DFT results

formula; system; method; remark; log10 of the reactive sticking coefficient at 300 °C, neglecting site blocking by the layer
the reaction Ru(C2H5)Cp(CO)2* → Ru(CH3CH)Cp(CO)2* + H* on Ru(0001) precovered with 5.0 C2H5 per nm²; 1.59 nm² cell; harmonic transition-state theory on RPBE//rev-vdW-DF2; "the layer rearranges into a higher form than its reference, and a lower one may exist; the search may have missed a lower arrangement of the layer; any barrier to entering the layer is left out; may be too fast, as any rise to the separated fragments isn't counted"; -36.8
the reaction Rh(C2H4)2(Cp)* → Rh(C2H4)(Cp)* + C2H4* on Rh(111) precovered with 5.1 O per nm²; 1.57 nm² cell; harmonic transition-state theory on RPBE//rev-vdW-DF2; "any barrier to entering the layer is left out; only an estimate, as no saddle converged; may be too fast, as any rise to the separated fragments isn't counted"; -18.5
reaction Mo(CH2CHCH2)Cp(CO)2* → Mo(CH2CHCH2)Cp(CO)* + CO* on Mo(321) precovered with 1.8 (Cp) per nm²; 1.67 nm² surface supercell; harmonic transition-state theory on optB88-vdW//rev-vdW-DF2; "the same calculation in rev-vdW-DF2 missed its lab check on clean surfaces' barriers; may be too fast, as any rise to the separated fragments isn't counted"; 0.0